First-principles data

gas-phase insertion reaction of SiCl₂ with GeCl₄ giving GeCl₃SiCl₃ by ωB97X-D3(BJ) -> Hirshfeld (stockholder) charge of germanium in the product 0.31 e, Hirshfeld (stockholder) charge of silicon in the product 0.27 e
gas-phase insertion reaction of SiF₂ with GeCl₄ giving GeCl₃SiClF₂ by ωB97X-D3(BJ) -> Hirshfeld (stockholder) charge of germanium in the product 0.33 e, Hirshfeld (stockholder) charge of silicon in the product 0.43 e